{"compound": "gas-phase dissociation SiI(NMe2) → Si(NMe2) + I", "method": "r2SCAN-D4//ωB97X-D3(BJ)", "remark": "not checked against measurements", "BDE(0 K) [eV]": 2.99}
{"compound": "reaction SnBr2I(g) → SnBr2(g) + I(g)", "method": "PBE0-D3(BJ)//ωB97X-D3(BJ)", "remark": "not checked against measurements", "BDE(0 K) [eV]": 1.00}
{"compound": "gas-phase dissociation SnMe(OMe)2 → Sn(OMe)2 + CH3", "method": "ωB97M-V//ωB97X-D3(BJ)", "remark": "not checked against measurements", "BDE(0 K) [eV]": 0.78}
{"compound": "the gas-phase dissociation PFCl2 → PCl2 + F", "method": "PBE0-D3(BJ)//ωB97X-D3(BJ)", "remark": "not checked against measurements", "BDE(0 K) [eV]": 4.82}
{"compound": "gas-phase dissociation InMe(NH2)2 → InMe(NH2) + NH2", "method": "r2SCAN-D4//ωB97X-D3(BJ)", "remark": "not checked against measurements", "BDE(0 K) [eV]": 2.89}
{"compound": "unimolecular gas-phase decomposition of CoI(CO) to CoI + CO", "method": "ωB97M-V//ωB97X-D3(BJ)", "remark": "not checked against measurements", "BDE(0 K) [eV]": 1.54}
{"compound": "the gas-phase dissociation CrOCl → CrO + Cl", "method": "B2GP-PLYP-D3(BJ)//ωB97X-D3(BJ)", "remark": "not checked against measurements; spin-contaminated", "BDE(0 K) [eV]": 4.44}
{"compound": "gas-phase dissociation 1-C4F8 → CF2CFCF2CF2 + F", "system": "parent molecule: octafluoro-1-butene", "method": "r2SCAN-D4//ωB97X-D3(BJ)", "remark": "not checked against measurements", "BDE(0 K) [eV]": 5.20}
{"compound": "gas-phase dissociation SiF2(NEt2) → SiF2 + NEt2", "method": "CCSD(T)//ωB97X-D3(BJ)", "remark": "not checked against measurements", "BDE(0 K) [eV]": 2.03}
{"compound": "gas-phase dissociation Mo(EtCp)H2 → Mo(EtCp)H + H", "method": "PBE0-D3(BJ)//ωB97X-D3(BJ)", "remark": "not checked against measurements; a ground state's spin is unsure", "BDE(0 K) [eV]": 2.75}
{"compound": "the gas-phase dissociation MoBr2(CO)2 → MoBr2(CO) + CO", "method": "ωB97M-V//ωB97X-D3(BJ)", "remark": "not checked against measurements", "BDE(0 K) [eV]": 1.55}
{"compound": "gas-phase dissociation Ti(NMe2)2(OH) → Ti(NMe2)(OH) + NMe2", "method": "r2SCAN-D4//ωB97X-D3(BJ)", "remark": "not checked against measurements", "BDE(0 K) [eV]": 3.45}
{"compound": "unimolecular gas-phase decomposition of WO(OH)2 to WO(OH) + OH", "method": "ωB97M-V//ωB97X-D3(BJ)", "remark": "not checked against measurements", "BDE(0 K) [eV]": 5.36}
{"compound": "gas-phase dissociation MoCp2Br → MoCpBr + Cp", "method": "r2SCAN-D4//ωB97X-D3(BJ)", "remark": "not checked against measurements", "BDE(0 K) [eV]": 3.49}
{"compound": "reaction BF2I(g) → BFI(g) + F(g)", "method": "ωB97M-V//ωB97X-D3(BJ)", "remark": "not checked against measurements", "BDE(0 K) [eV]": 7.17}
{"compound": "the gas-phase dissociation PO2H → PO2 + H", "method": "PBE0-D3(BJ)//ωB97X-D3(BJ)", "remark": "not checked against measurements", "BDE(0 K) [eV]": 3.30}
{"compound": "unimolecular gas-phase decomposition of FeH2(CO)2 to FeH2(CO) + CO", "method": "CCSD(T)//ωB97X-D3(BJ)", "remark": "not checked against measurements; a large triples correction; a ground state's spin is unsure", "BDE(0 K) [eV]": 1.42}
{"compound": "the gas-phase dissociation SbH2(NHMe) → SbH(NHMe) + H", "method": "CCSD(T)//ωB97X-D3(BJ)", "remark": "not checked against measurements", "BDE(0 K) [eV]": 2.71}
{"compound": "gas-phase dissociation GeCl(NMe2)2 → GeCl(NMe2) + NMe2", "method": "PBE0-D3(BJ)//ωB97X-D3(BJ)", "remark": "not checked against measurements", "BDE(0 K) [eV]": 0.92}
{"compound": "reaction ClCN(g) → CCl(g) + N(g)", "system": "parent molecule: cyanogen chloride", "method": "PBE0-D3(BJ)//ωB97X-D3(BJ)", "remark": "not checked against measurements", "BDE(0 K) [eV]": 7.88}
{"compound": "reaction BHI(g) → BI(g) + H(g)", "method": "B2GP-PLYP-D3(BJ)//ωB97X-D3(BJ)", "remark": "not checked against measurements", "BDE(0 K) [eV]": 2.98}
{"compound": "unimolecular gas-phase decomposition of Ni(CO)4 to Ni(CO)3 + CO", "method": "r2SCAN-D4//ωB97X-D3(BJ)", "remark": "not checked against measurements", "BDE(0 K) [eV]": 1.39}
{"compound": "unimolecular gas-phase decomposition of Bi(SH)3 to Bi(SH)2 + SH", "method": "CCSD(T)//ωB97X-D3(BJ)", "remark": "not checked against measurements", "BDE(0 K) [eV]": 2.27}
{"compound": "the gas-phase dissociation AlH3(OH2) → AlH2(OH2) + H", "method": "B2GP-PLYP-D3(BJ)//ωB97X-D3(BJ)", "remark": "not checked against measurements", "BDE(0 K) [eV]": 3.66}